Simulation summary

- orthorhombic Ag1 Ba1 [Pnma], (010) slab, thickness t = 4.9 Å: DFT (LDA) (remark: doubtful) work function 2.7 eV
- orthorhombic Bi1 Ga2 O8 Sb1 [Cmmm], (100) slab, thickness t = 9.7 Å: r2SCAN+D3(BJ) work function 7.3 eV
- monoclinic La2 Si1 Zn1 [P2_1/m], (010) slab, thickness t = 10.3 Å: hybrid DFT (HSE06) work function 2.8 eV
- tetragonal La2 O2 Sb1 [I4/mmm], (101) slab, thickness t = 7.7 Å: OFR2 (remark: doubtful: the cells may differ in a second way, such as a distortion that only some of them made, so their differences needn't come from the stated change) work function 1.8 eV
- cubic Au1 Mg1 Sb1 [F-43m], (110) slab, thickness t = 6.8 Å: hybrid DFT (HSE06) work function 4.3 eV
- tetragonal Ba1 Ga3 Pt1 [I4mm], (100) slab, thickness t = 13.4 Å: DFT (PBEsol) work function 3.6 eV
- Ti3S [Cmcm], (110) surface, 9.4 Å film: TM work function 3.4 eV
- YInGaN3, (100) film, about 11 Å thick (on the ordered crystal's own axes), with As for the outermost N: AM05 work function 5.2 eV
- monoclinic In2 Te1 [C2/m], (010) slab, thickness t = 10.9 Å: DFT (PBEsol) work function 4.2 eV
- HfTa5Mo4 [P4/mmm], (101) surface, 12.6 Å film: MS-B86bl work function 3.6 eV
- orthorhombic C1 Cr3 N1 [Cmcm], (110) slab, thickness t = 7.9 Å: hybrid DFT (HSE06) work function 4.0 eV
- hexagonal Fe1 Ga3 Ge2 La3 [P-62m], (10-10) slab, thickness t = 6.2 Å: DFT (PBEsol) work function 3.4 eV
- Ga1 In7 S3 Se5, Ge replacing In (site 1 of 7) in a sheet, substitution level 1/14: r2SCAN+D3(BJ)-ATM (remark: doubtful) work function 4.4 eV
- Ba3Al2GeSi, (100) film, about 11 Å thick (on the ordered crystal's own axes), with Cd for the outermost Al: DFT (PBEsol) work function 3.0 eV
- hexagonal Ca3 Sn1 [P6_3/mmc], (0001) slab, thickness t = 5.6 Å: r2SCAN+D3(BJ) work function 3.1 eV
- tetragonal Ag1 Pt8 [I4/mmm], (100) slab, thickness t = 5.0 Å: DFT (r2SCAN) work function 5.6 eV